Calculated properties

Sn on Hf's site next to W on Hf's site in monoclinic HfO2 (P21/c) (charge 0, spin 1, about C1 symmetry, nucleus: Hf with 7 O at 2.04 to 2.25 Å, 3.41 Å from the atom with the most spin) was studied in HSE06 hybrid DFT (remark: hardly checked against measurements for such a metal; the isotropic part lacks core polarization), where its Hf-177 isotropic HFCC equals 5.84 MHz and its axial part (A∥ − A_iso)/2 of the ¹⁷⁷Hf hyperfine tensor equals 0.21 MHz.